Computed values

Si, S at a substitutional site adjacent to a F interstitial, in its lowest form at each charge by HSE (remark: it may have changed its form; a charge isn't stable at this strain) => transition level above the valence band top at -2% biaxial strain in the (001) plane in the most favourable orientation (+1/0) 0.925 eV, transition level above the valence band top at +2% biaxial strain in the (001) plane in the most favourable orientation (+1/0) 0.871 eV, transition level above the valence band top at +1% strain under uniaxial stress along [110] in the most favourable orientation (+1/0) 1.064 eV